Calculated properties

Crystal; Symmetry; Functional; Lowest optical phonon at the zone centre (negative if imaginary) [cm⁻¹]
ordered PdTe0.5Se1.5; P21; DFT-PBE; 12.48